First-principles data

O_C near the interface of SiO₂ with the polar (0001) and (000-1) faces of 4H-SiC, 0.1 Å into amorphous SiO₂ from interface 2 (C face, (000-1), of 4H-SiC), site bonded to 4 Si | DFT (r2SCAN) (remark: one site in one model; the same calculation in HSE06 missed its lab check) | spacing of the (q/q−1) and (q+1/q) charge transition levels, U_eff = ε(q/q−1) − ε(q+1/q), at q = +1: 0.20 eV